Simulation summary

transition-state theory on HSE06-D3(BJ)//r2SCAN+rVV10 gives bis(cyclopentadienyl)ruthenium adsorbed on a-Al<sub>2</sub>O<sub>3</sub> with 7.2 F/nm² (cell footprint 1.11 nm²) (remark: not checked against measurements; one patch of a glass that a learned potential made; the slab has a lower form) an Arrhenius E<sub>a</sub> for molecular desorption at 250 °C of 0.97 eV, a log10 of the rate constant for non-dissociative desorption in s⁻¹ at 150 °C of 5.1, a log10 of the rate constant for non-dissociative desorption in s⁻¹ at 250 °C of 7.3, a log10 of the rate constant for non-dissociative desorption in s⁻¹ at 350 °C of 8.8 and a log10 of the rate constant for non-dissociative desorption in s⁻¹ at 450 °C of 9.8.
transition-state theory on r2SCAN+rVV10 gives the reaction MoOCl4 → MoCl4* + O* on Si0.5Ge0.5(100)-(2×1), with one H on each dimer atom (1.22 nm² cell, gas at 10 Pa) (remark: this method missed its lab check on sticking probabilities; a higher saddle may lie on the way; one random arrangement of the alloy; other bonds change too; with estimated vibrations) a log10 of the backward rate constant (s⁻¹) at 250 °C of -2.5.
r2SCAN+rVV10 gives MoO2Cl2 adsorbed on a full inhibitor layer of CF3C2H4SH (bound by CF3C2H4SH → C3H4SF3* + ½ H2; 5.6 per nm²) on TiN (100), bare (cell footprint 1.78 nm²) (remark: not checked against measurements; its electronic state is in doubt) a molecular adsorption energy (negative if bound) of -0.31 eV.
transition-state theory on r2SCAN+rVV10 predicts that MoCl5 adsorbed on a full inhibitor layer of butanethiol (bound by BuSH → C4H9S* + ½ H2; 5.0 per nm²), less one molecule per cell, on Mo(110), with half a layer of O in threefold hollows (2×1) (1.82 nm² cell, gas at 10 Pa) (remark: not checked against measurements; each molecule is taken to wait as the bound ion; the adsorbed precursor is ionized, so this holds only at about one per cell; the reference layer relaxed to a lower form; with estimated vibrations) has a log10(equilibrium coverage) of the molecularly adsorbed species at 400 °C, as a fraction of sites and with reactions neglected of -1.3.